First-principles data

compound & system & functional & remark & ³⁵Cl nuclear quadrupole coupling constant e²qQ/h [MHz] & spin density integrated over the atom's Voronoi cell [electrons] \\
\hline
m-zirconium(IV) oxide & complex of the O vacancy and Cl substituting for O (VO–ClO), charge +2, spin 1/2, on the O site with 3 Zr at a mean 2.09 Å and the O site with 3 Zr at a mean 2.09 Å, about C1 symmetry, nucleus: Cl with 4 Zr at 2.43 to 3.01 Å and 4 O at 2.70 to 2.77 Å, part of the defect, 3.88 Å from the atom with the most spin & r2SCAN on HSE06 geometries & - & 13.4 & 0.074 \\
sapphire (aluminum(III) oxide) & complex of Zr substituting for Al and Cl substituting for O (ZrAl–ClO), charge 0, spin 1, about C1 symmetry, nucleus: Cl with 3 Al at 2.11 to 2.26 Å and 1 Zr at 2.35 Å, part of the defect, 2.35 Å from the atom with the most spin & PBEsol on HSE06 geometries & the ground state is unsure & 16.0 & 0.146 \\